DFT results

orthorhombic cadmium diphosphide (CdP2) (space group No. 33) was studied in MPB, on r²SCAN with the gap of HSE06, where its minimum waveguide pitch (two guides, λ = 1550 nm) equals 1257 nm.